Computed values

GGA-PBEsol gives TiRh4Al5 (P4/mmm) a bulk modulus of 181 GPa. GGA-PBEsol gives La2InGe2 (P4/mbm) a bulk modulus of 64 GPa. SevenNet-0 (machine-learned potential) gives SnAl2GaRhSc3Ge (#6) a bulk modulus of 80 GPa. MEAM (force field) gives Al2Fe5 (#166) a bulk modulus of 144 GPa. PET-OMAD-S (machine-learned potential) gives Cu2C2N2SeS (#8) a bulk modulus of 49 GPa. MACE-MPA-0 (machine-learned potential) predicts that MgZn3SeTe3 (Pmm2) has a bulk modulus of 45 GPa. PET-OMAD-S (machine-learned potential) gives Cu2BeCl4 (#121) a bulk modulus of 34 GPa. GGA-PBEsol predicts that BaGa2Te4 (Cccm) has a bulk modulus of 24 GPa.